DFT results

orthorhombic Ba$_2$Mg$_4$In$_3$Ga (#21), Sn at the In position (5-fold site), sublattice concentration 1/9 by DFT-PBEsol → substitution energy -0.7 eV
orthorhombic La$_3$Cu$_2$Sn$_2$ (#71) by r2SCAN+D3(BJ)-ATM → total magnetic moment per atom 0.1 μ_B/atom